| Formula | Symmetry | System | Theory | Remark | Migration barrier for diffusion within the (001) plane (without zero-point energy) [eV] | Migration barrier for diffusion within the (001) plane (with zero-point energy from r2SCAN) [eV] |
|---|---|---|---|---|---|---|
| trigonal niobium subnitride (Nb₂N) | P-31m, #162 | C hopping between interstitial positions, at rest C takes a site of N and pushes that atom out | PBEsol on rescaled r²SCAN geometries | not checked against measurements; the lowest interstitial has a host atom off its site, which may take a high barrier to reach; in the undisturbed crystal it would dissolve less, bind to vacancies more strongly and perhaps move faster; reaching this path from the most stable site may cost more | 3.18 | 3.14 |
| tetragonal TiAlN₂ | I4₁/amd, #141 | P hopping between interstitial positions, at rest P takes a site of N and pushes that atom out | PBEsol on rescaled r²SCAN geometries | not checked against measurements; the small cell strains the interstitial, raising its energy; the small cell strains the saddle, raising its energy | 1.81 | 1.79 |